Calculated properties

Formula	Method	Remark	Increase in stack thickness [Å]	Formation energy E_f per cation (crystalline oxide reference) [eV]
amorphous SiO2/HfO2 with an oxide layer of 75% Ba and 25% B	r²SCAN	a learned potential made the glass	2.84	-1.31
amorphous SiO2/HfO2 with an oxide layer of 75% W and 25% Ta	r²SCAN	a learned potential made the glass	4.13	0.168
a-SiO₂/tungsten oxide/a-HfO₂ heterostructure	r²SCAN	a learned potential made the glass	4.42	0.203
amorphous SiO2/HfO2 with an oxide layer of 75% V and 25% Ra	r²SCAN	a learned potential made the glass	3.69	-0.844
a-SiO₂/a-HfO₂ interface with Al–Ta oxide interlayer (cation ratio 75:25)	r²SCAN	a learned potential made the glass	2.30	0.328